DFT results

## clean Si-Co-Si trilayer-terminated CoSi2(111), I atom (in I3Ti; bonded to Ti, and to Co and Si of the surface) of reacted TiI4 (split into I3Ti (on Co and Si) and I (on Co and Si)), adsorbate coverage of 0.91 per nm²
PBEsol ΔSCF on r2SCAN+rVV10 geometries results
remark: not checked against measurements; other products may be lower
core-level I 3d5/2 binding-energy shift (relative to I bonded to Ti in gaseous titanium tetraiodide, after adding the adsorbate-free surface's work function): -1.32 eV

## ZnSe (F-43m), Zn vacancy at the Zn core of the 30° Shockley partial, Burgers vector 1/6⟨112⟩, line along ⟨110⟩, glide plane (111), core structure: glide set, unreconstructed, one defect per 16.0 Å of line
DFT (r2SCAN) results
remark: not checked against measurements
bulk defect level (0/-1) above E_v: 0.16 eV
bulk defect level (-1/-2) above E_v: 0.46 eV

## monoclinic HfO2, Sc–C defect pair (Sc_Hf–C_O), charge 0, spin 1/2, on the O site with 3 Hf at a mean 2.08 Å, about C1 symmetry, nucleus: Hf with 7 O at 2.03 to 2.23 Å, 3.13 Å from the atom with the most spin
PBEsol on HSE06 geometries results
remark: the isotropic part lacks core polarization
A_iso(¹⁷⁷Hf): 27.6 MHz
¹⁷⁷Hf anisotropic hyperfine parameter b (A∥ = a + 2b): 1.80 MHz

## BiSbTe3 (P2/m), Ti atom occupying a Bi lattice site (Ti_Bi), chemically ordered alloy
hybrid DFT (HSE06) results
nearest-neighbour Ti–Te distance, charge state +1: 2.79 Å
magnitude of the Ti displacement from its lattice site for defect charge +1: 0.29 Å
nearest-neighbour Ti–Te distance, charge state 0: 2.86 Å
magnitude of the Ti displacement from its lattice site for defect charge 0: 0.25 Å
nearest-neighbour Ti–Te distance, charge state -1: 2.90 Å
magnitude of the Ti displacement from its lattice site for defect charge -1: 0.18 Å

## amorphous Ta2O5 with 4.7 OH per nm², reaction O-H* + Hf(NEtMe)4 → O-Hf(NEtMe)3* + HNEtMe (first ligand exchange), 1.27 nm² cell
RPBE//r2SCAN+rVV10 results
remark: not checked against measurements; one patch of a glass that a learned potential made
reaction energy from separated reactants to separated products: -0.75 eV
E_rxn at the preferred site among those considered (non-interacting reactants to non-interacting products): -0.77 eV
energy of reaction with all products still adsorbed, relative to the isolated reactants: 0.18 eV
energy cost of releasing the product molecule from the surface into the gas phase: -0.94 eV

## reaction Si3H8* → SiH3SiH2* + SiH3* on Si-terminated MnP-type RhSi(011) (axes b < a < c) precovered with 4.4 CH2CHCH2 per nm², lateral cell area: 1.58 nm²
r2SCAN+rVV10//rev-vdW-DF2 results
remark: the same calculation in rev-vdW-DF2 missed its lab check on clean surfaces' barriers; no saddle, and the path may rise further
maximum energy along the proposed reaction path, relative to the adsorbed reactant: 2.83 eV
E_max of the proposed path vs. gas-phase reactant: 2.35 eV

## metathesis reaction TiF4 + TiCl4 → TiClF3 + TiCl3F in the gas phase
ωB97X-D3(BJ) results
ΔS_TS (298 K, 1 bar, singlet, step 1 of 2, vs. separated reactants): -142.0 J/(mol K)
ZPE contribution to ΔH‡ referenced to infinitely separated reactants (singlet channel, step 1 of 2): 1.8 kJ mol⁻¹

## adsorbate-free Ir(111) surface, ordered monolayer of the carboxylic acid C7HF5O2 (R-COOH → RCOO* + ½ H2, R = pentafluorophenyl), 2.62 molecules per square nanometre, with 1 in the computational cell
BEEF-vdW on rev-vdW-DF2 geometries results
remark: not checked against measurements
work function of the surface without the monolayer: 5.71 eV

## gallium zinc oxide (amorphous, 5 Ga per 1 Zn), O atom (bonded to 2 Ga and 1 Zn; 3.53 Å from the defect) at an O vacancy (charge +2; the missing O was bonded to 3 Ga; nearest metals Ga at 1.8 Å, Ga at 1.9 Å, Ga at 2.6 Å, Ga at 3.2 Å and Ga at 3.3 Å)
HSE06 on r2SCAN geometries results
remark: such values missed their lab check; a learned potential made the glass; includes a lasting rearrangement of the glass
C_Q (e²qQ/h) of ¹⁷O: 6.27 MHz

## cyclo[C(CH)CHCHCHCH] adsorbed on Hf/N-terminated HfN(100)
optB88-vdW//rev-vdW-DF2 results
remark: the same calculation in rev-vdW-DF2 missed its lab check
energy of formation from CH4(g) and H2(g): 5.55 eV

## In2O3 (amorphous), O atom (bonded to 4 In at 2.09 to 2.25 Å), quenched sample no. 6, free of defects
DFT (r2SCAN) results
remark: such values missed their lab check; a learned potential made the glass
C_Q (e²qQ/h) of ¹⁷O: -1.87 MHz
electric field gradient asymmetry parameter: 0.37

## amorphous In-Ga oxide (In:Ga = 1:5), O atom (bonded to 2 In and 2 Ga; 3.35 Å from the defect) at an O vacancy holding one H (charge -1; as H on metal; the missing O was bonded to 1 In and 2 Ga; nearest metals Ga at 1.7 Å, In at 1.8 Å, Ga at 2.2 Å, Ga at 3.2 Å and Ga at 3.3 Å)
HSE06 on r2SCAN geometries results
remark: such values missed their lab check; a learned potential made the glass; metals trap two of the electrons, and in HSE06 such forms are almost never as stable as charge +1
C_Q (e²qQ/h) of ¹⁷O: -1.63 MHz